First-principles data

formula; space group; system; theory; remark; average Fermi velocity [10⁵ m/s]
hexagonal Hg; No. 191; uniaxially strained by -1.6% along [0001]; WC; -; 10.75
orthorhombic Ag₂AuZn; No. 25; -; LAK; doubtful; 10.97
Ag3Sn; Pm-3m; -; DFT-PBE; doubtful; 10.91
hexagonal RhTe; No. 194; -; DFT-r2SCAN; doubtful; 4.921
cubic SnTa₃; No. 221; -; DFT-PBE; doubtful; 2.917
trigonal PdS₂; No. 164; -; PBE+D3(BJ); doubtful; 4.256
rhombohedral GaTe₂Tl; No. 166; -; DFT-PBEsol; doubtful; 6.908
simple cubic As; -; -; DFT-PBEsol; doubtful; 16.05